First-principles data

BaSnCuSe3 [P21/m] | DFT-r2SCAN | smallest interatomic separation 2.424 Å
LiAg$_3$Ru$_2$O$_6$ [C2/m, monoclinic] | DFT-r2SCAN | smallest interatomic separation 1.994 Å